Calculated properties

r2SCAN+rVV10 predicts that a Si atom (in C4H13N2Si; bonded to H and 2 N, and to O of the surface) of the adsorbed product of the step O-H* + SiH(NMe2)3 → O-SiH(NMe2)2* + HNMe2 on (2×1)-reconstructed Ge(100) surface with one Ge–OH and one Ge–H per dimer, all Ge–OH on the same side of the row (adsorption density 0.78 nm⁻²) (remark: the product may have lower forms) has a bond distance R(Si–H) of 1.49 Å, a length of the shortest silicon–nitrogen bond of 1.70 Å, a largest bond length d(Si–N) of 1.73 Å, a bond length between adsorbate Si and surface O of 1.63 Å and a height h above the top non-H atom of the adsorbate-free slab of 0.7 Å.